zirconia in P2₁/c, monoclinic baddeleyite phase, a < b < c, β = 99°, [100] tension, all other stress components relaxed by r2SCAN (remark: this method missed its lab check; the functionals may not fail in the same way) => normalised ideal strength σ_id/E 0.121